the reaction CH3NCCH* + O* → CH2NCCH* + OH* on Ru(10-11)
functional: optB88-vdW//rev-vdW-DF2
remark: the same calculation in rev-vdW-DF2 missed its lab check
reaction barrier referenced to the separately adsorbed reactants: 1.62 eV

the reaction Rh(hfac)(CO)2* + O* → Rh(CO)2* + CF3C(O)2CHC(CF3)O* on Rh(211), hfac: hexafluoroacetylacetonate
functional: rev-vdW-DF2
remark: this method missed its lab check; the path may rise further; the barrier may be too low, as DFT didn't follow the whole path; a much lower path may exist; only an estimate, as no saddle converged
reaction barrier referenced to the separately adsorbed reactants: 1.31 eV

Mo(110) surface reaction step MoO2Cl2(s) + Si(CH3)3(s) → MoO2Cl(s) + SiCl(CH3)3(s), with (s) denoting an adsorbed surface species
functional: optB88-vdW//rev-vdW-DF2
remark: the same calculation in rev-vdW-DF2 missed its lab check
reaction barrier referenced to the separately adsorbed reactants: 2.11 eV

NH3* + I* → NH2* + HI* step on the (100) surface of CoSi with mixed Co/Si termination
functional: r2SCAN+rVV10//rev-vdW-DF2
remark: the same calculation in rev-vdW-DF2 missed its lab check; the slab's lower magnetic state isn't used
reaction barrier referenced to the separately adsorbed reactants: 1.43 eV

CH3CH(CH3)N* + O* → CH3C(CH3)N* + OH* step on the (111) surface of Cu
functional: optB88-vdW//rev-vdW-DF2
remark: the same calculation in rev-vdW-DF2 missed its lab check
reaction barrier referenced to the separately adsorbed reactants: 0.92 eV

Sc(CH3)Cl2* + H* → ScCl2* + CH4* step on the (111) surface of Al3Sc with mixed Al/Sc termination
functional: rev-vdW-DF2
remark: this method missed its lab check; the saddle is only one stage's, and another may be higher; DFT didn't follow the whole path
reaction barrier referenced to the separately adsorbed reactants: 0.78 eV

reaction Ir(EtCp)(CO)2* + O* → Ir(CO)2* + cyclo[C(CH2CH3)(O)CHCHCHCH]* on Ir(111)
functional: RPBE//rev-vdW-DF2
remark: the saddle is only one stage's, and another may be higher; a lower path, on which other bonds change too, may exist; a much lower path may exist; DFT didn't follow the whole path
reaction barrier referenced to the separately adsorbed reactants: 1.48 eV

reaction of adsorbed Al(CH3)2Cl with adsorbed TiBr4 to give adsorbed Al(CH3)2BrCl and adsorbed TiBr3 on Al-terminated γ-TiAl(110)
functional: optB88-vdW//rev-vdW-DF2
remark: the same calculation in rev-vdW-DF2 missed its lab check; the program warned about an electronic state; close to its periodic image, so may depend on the cell's size; only an estimate, as no saddle converged; further bonds break past the saddle
reaction barrier referenced to the separately adsorbed reactants: 1.04 eV

CH3OH* + Cl* → CH3O* + HCl* step on the (110) surface of W
functional: rev-vdW-DF2
remark: this method missed its lab check
reaction barrier referenced to the separately adsorbed reactants: 1.39 eV

reaction MoF5* + SiCl3* → MoF4* + SiCl3F* on Si-terminated hexagonal MoSi2(10-11)
functional: r2SCAN+rVV10//rev-vdW-DF2
remark: the same calculation in rev-vdW-DF2 missed its lab check; the surface itself rearranges; further bonds break past the saddle
reaction barrier referenced to the separately adsorbed reactants: 1.62 eV

CHNC(CH3)NC* + O* → CNC(CH3)NC* + OH* step on the (111) surface of Ni
functional: optB88-vdW//rev-vdW-DF2
remark: the same calculation in rev-vdW-DF2 missed its lab check
reaction barrier referenced to the separately adsorbed reactants: 1.10 eV

CH3C(O)CHC(CH2)O* + O* → CH2C(O)CHC(CH2)O* + OH* step on the (111) surface of Pt
functional: r2SCAN+rVV10//rev-vdW-DF2
remark: the same calculation in rev-vdW-DF2 missed its lab check; the barrier may be too low, as DFT didn't follow the whole path
reaction barrier referenced to the separately adsorbed reactants: 1.00 eV

the reaction AlCl3* + CuI* → AlCl3I* + Cu* on Al-terminated θ-CuAl2(001)
functional: rev-vdW-DF2
remark: this method missed its lab check
reaction barrier referenced to the separately adsorbed reactants: 0.77 eV

NH3* + I* → NH2* + HI* step on the (110) surface of NiAl with mixed Al/Ni termination
functional: optB88-vdW//rev-vdW-DF2
remark: the same calculation in rev-vdW-DF2 missed its lab check
reaction barrier referenced to the separately adsorbed reactants: 1.91 eV

conversion of adsorbed AlH(CH3)2I and adsorbed TaI4 into adsorbed Al(CH3)2I and adsorbed TaHI4 on Al-terminated Al3Ta(110)
functional: optB88-vdW//rev-vdW-DF2
remark: the same calculation in rev-vdW-DF2 missed its lab check; close to its periodic image, so may depend on the cell's size; only an estimate, as no saddle converged; further bonds break past the saddle
reaction barrier referenced to the separately adsorbed reactants: 1.31 eV

CCHCH2O* + O* → CCHCHO* + OH* step on the (0001) surface of Co
functional: r2SCAN+rVV10//rev-vdW-DF2
remark: the same calculation in rev-vdW-DF2 missed its lab check
reaction barrier referenced to the separately adsorbed reactants: 1.11 eV

the reaction TiCpCl3* + SiH3* → TiCpCl2* + SiH3Cl* on Si-terminated C54-TiSi2(111)
functional: RPBE//rev-vdW-DF2
remark: only an estimate, as no saddle converged
reaction barrier referenced to the separately adsorbed reactants: 1.02 eV

surface step AlH(CH3)2F* + IrF5* → Al(CH3)2F* + IrHF5* on the Al/Ir-terminated (110) face of IrAl
functional: r2SCAN+rVV10//rev-vdW-DF2
remark: the same calculation in rev-vdW-DF2 missed its lab check; a bond is so stretched that an adsorbate may be little more than its pieces; only an estimate, as no saddle converged; the top lies below the separated reactants or products
reaction barrier referenced to the separately adsorbed reactants: 0.74 eV

HCl* + O* → OH* + Cl* on the mixed aluminum–cobalt-terminated (110) surface of CoAl
functional: r2SCAN+rVV10//rev-vdW-DF2
remark: the same calculation in rev-vdW-DF2 missed its lab check; the slab's lower magnetic state isn't used; the top lies below the separated reactants or products
reaction barrier referenced to the separately adsorbed reactants: -0.18 eV